rock-salt ScSe (under biaxial strain of +0.75% in the (110) plane) was studied in SevenNet-l3i5 (machine-learned potential), where its total energy per atom referenced to zero strain equals 0.784 meV/atom and its average in-plane stress (tensile positive) equals 0.807 GPa. Within r2SCAN, triclinic Sc2Ag2CdMgTe6 (P1, #1) is found to have a volume of 34.3 Å3/atom. trigonal Cu2InPd3 (P-3m1, #164) was studied in WC, where its formation energy per atom equals -0.08 eV atom⁻¹. tetragonal InLiSe2 (P-4m2, #115) was studied in PBEsol, where its me* equals 0.15 m_0. tetragonal Zn4CuAg (P4/mmm, #123) was studied in PBEsol, where its lowest ω_opt(Γ) (< 0 if imaginary) equals 92.64 cm⁻¹. cubic Li2ZrY (Fm-3m, #225) (with the lattice vectors of YZrZn2) was studied in AM05 (remark: doubtful), where its average Fermi velocity equals 2.340 10⁵ m/s. CsCl-type CsI (Pm-3m, #221) (at 0.5 gigapascals) was studied in LDA, where its G_VRH equals 11.16 GPa, its E_VRH equals 28.12 GPa, its C11 equals 32.28 GPa, its C12 equals 13.08 GPa and its C44 equals 12.35 GPa. In experiments on CsI (CsCl type, Pm-3m) at ambient pressure, the C11 is 24.5 GPa (single crystal, 298 K) and the C44 is 6.29 GPa (single crystal, 298 K). In experiments on CsI (Pm-3m) at ambient pressure, the shear modulus is 7.4 GPa (298 K, Hill average of single-crystal elastic constants, ultrasonic). In experiments on CsI (cubic, Pm-3m) at ambient pressure, the Young's modulus is 18 GPa (293 K, polycrystal average from single-crystal data) and the C12 is 6.6 GPa (single crystal, 298 K). Within PET-MAD-S 1.6 (machine-learned potential), trigonal RhRbTe2 (P-3m1, #164) is found to have a compression modulus of 45 GPa.